Computed values

According to PET-OMat-S (machine-learned potential), RuCoGa2 (P4/mmm) has a lowest optical phonon frequency at Γ (imaginary shown as negative) of 101.4 cm^-1. At the r²SCAN level, In4Sb3Bi (P-43m) (+1.5% biaxial strain in the (001) plane) shows a lowest optical phonon frequency at Γ (imaginary shown as negative) of 34.14 cm^-1. At the GGA-PBEsol level, CdZn2S3 (I-4m2) (+3% biaxial strain in the (001) plane) shows a lowest optical phonon frequency at Γ (imaginary shown as negative) of 64.00 cm^-1, a mean κ_lat (T = 300 K) of 12.40 W m⁻¹ K⁻¹, a lattice thermal conductivity perpendicular to the c axis at room temperature of 13.60 W m⁻¹ K⁻¹ and a Tr(κ_L)/3 at room temperature with zero isotopic mass variance of 13.17 W m⁻¹ K⁻¹. At the rigid-ion Morse (force field) level, rhombohedral Ca3SiO5 shows a lowest optical phonon frequency at Γ (imaginary shown as negative) of 45.64 cm^-1. According to HSE, Nb5Mo (Cmmm) has a lowest optical phonon frequency at Γ (imaginary shown as negative) of 117.6 cm^-1. According to GGA-PBEsol, HfCoGe2 (P4/nmm) (+1.5% biaxial strain in the (110) plane) has a lowest optical phonon frequency at Γ (imaginary shown as negative) of 92.11 cm^-1. At the r²SCAN level, AgCd2BO4 (I-42m) (on the lattice of AgZn2BO4) shows a lowest optical phonon frequency at Γ (imaginary shown as negative) of -119.8 cm^-1. At the HSE level, Al2W5 (R-3m) shows a lowest optical phonon frequency at Γ (imaginary shown as negative) of 96.12 cm^-1. At the r²SCAN level, η-Ti3N2 shows a lowest optical phonon frequency at Γ (imaginary shown as negative) of 154.4 cm^-1. According to LDA, Ba2HgGe (Fm-3m) (on the lattice of Sr2HgGe) has a lowest optical phonon frequency at Γ (imaginary shown as negative) of 74.70 cm^-1. According to HSE, MgScZnSn (F-43m) has a lowest optical phonon frequency at Γ (imaginary shown as negative) of 115.4 cm^-1. At the PET-OMat-S+D3(BJ) (machine-learned potential) level, Ca2PtSe (R-3m) shows a lowest optical phonon frequency at Γ (imaginary shown as negative) of 91.64 cm^-1, a mean κ_lat (T = 300 K) of 2.417 W m⁻¹ K⁻¹, a lattice thermal conductivity perpendicular to the c axis at room temperature of 2.217 W m⁻¹ K⁻¹, a κ_ph ∥ c at room temperature of 2.816 W m⁻¹ K⁻¹ and a Tr(κ_L)/3 at room temperature with zero isotopic mass variance of 2.438 W m⁻¹ K⁻¹. According to r2SCAN+D3(BJ), Hf3SSe4Te (P3m1) (+0.5% uniaxial strain along [11-20]) has a lowest optical phonon frequency at Γ (imaginary shown as negative) of 17.25 cm^-1. According to r2SCAN+rVV10, SnIn4Te7 (P-3m1) (on the lattice of SnSb4Te7) has a lowest optical phonon frequency at Γ (imaginary shown as negative) of -57.02 cm^-1. According to r2SCAN+D3(BJ)-ATM, Cu2ZnCdV2O8 (C2/m) (+4.5% biaxial strain in the (001) plane) has a lowest optical phonon frequency at Γ (imaginary shown as negative) of -42.13 cm^-1, a mean high-frequency relative permittivity of 5.765 and a n_avg (long-wavelength limit, mean over directions) of 2.401. According to r2SCAN+D3(BJ), TiMo2Se6 (P3m1) (-1.5% biaxial strain in the (0001) plane, other dimensions held) has a lowest optical phonon frequency at Γ (imaginary shown as negative) of 22.43 cm^-1.